Calculated properties

| crystal | symmetry | functional | remark | result |
|---|---|---|---|---|
| ZrCoAs | Pnma | DFT (r2SCAN) | - | elastic tensor component C$_{44}$ 102 GPa; elastic tensor component C$_{55}$ 102 GPa; elastic tensor component C$_{66}$ 115 GPa |
| Y$_6$Ga$_2$Bi | Immm | DFT (r2SCAN) | - | Y spin moment magnitude (with SOC) 0.21 Bohr magnetons |
| Ni$_6$Al$_3$Si | P2$_1$/m | DFT (r2SCAN) | - | imaginary part of the dielectric constant due to interband transitions at 3 eV 8.5; imaginary part of the dielectric constant due to interband transitions at 5 eV 11 |
| Ba$_2$Ti$_6$O$_{11}$N$_2$ | Cm | DFT (r2SCAN) | - | shortest Ti–O bond length 1.77 Å; shortest Ti–N bond length 1.83 Å; shortest Ba–O bond length 2.72 Å |
| CaZn$_3$Si | Imma | DFT (r2SCAN) | metallic, and in good metals electrons carry most of the heat | bulk-to-shear modulus ratio 1.71; longitudinal sound velocity 5.03 km s⁻¹; transverse acoustic velocity 2.89 km s⁻¹; average sound velocity 3.21 km s⁻¹; Debye temperature 363 K; minimum phonon thermal conductivity 0.87 W m⁻¹ K⁻¹ |
| HfAsTe | Immm | DFT (r2SCAN) | - | average atomic basin volume of hafnium from Bader analysis 14.1 Å3; average atomic basin volume of arsenic from Bader analysis 23.9 Å3; average atomic basin volume of tellurium from Bader analysis 29.5 Å3 |
| TlCaHfF$_7$ | Cmcm | DFT (r2SCAN) | - | energy above the ground-state hull 0.0 meV per atom; atomisation energy per atom 5.41 eV/atom; density 5.69 g cm⁻³; formation energy with SOC -3.717 eV/atom |
| IrSi$_{64}$ | R$\bar{3}$m | DFT (r2SCAN) | metallic, and in good metals electrons carry most of the heat | bulk-to-shear modulus ratio 1.62; longitudinal sound velocity 8.35 km s⁻¹; transverse acoustic velocity 4.86 km s⁻¹; average sound velocity 5.39 km s⁻¹; Debye temperature 591 K; minimum phonon thermal conductivity 1.4 W m⁻¹ K⁻¹ |
| K$_2$Sb$_4$O$_{11}$ | C2/m | r2SCAN shifted to the HSE06 gap | - | refractive index at 589 nm at 20° to the c axis 1.76; refractive index at 589 nm for light polarized along b 1.76; refractive index at 589 nm in a direction 25° from the a axis 1.79 |
| C$_{11}$H$_9$Cl$_2$NO$_2$ | P$\bar{1}$ | r2SCAN+rVV10 shifted to the HSE06 gap | - | direct absorption onset at α = 1 μm⁻¹ 3.85 eV; calculated excess of the optical onset over the energy gap 0.00 eV; direct absorption onset at α = 10 μm⁻¹ 3.89 eV; direct contribution to the absorption coefficient at 589 nm 0.00 per μm; theoretical maximum power conversion efficiency of a 0.5 μm thick solar cell from direct absorption 0.2 % |
| CoBe$_2$ | Cmcm | DFT (r2SCAN) | - | average interband dielectric loss factor ε″ over the 800–2500 nm band 26 |
| CmHPo | P$\bar{6}$m2 | DFT (r2SCAN) | - | minimum Cm–H interatomic distance 2.39 Å; shortest H–Po bond length 3.26 Å |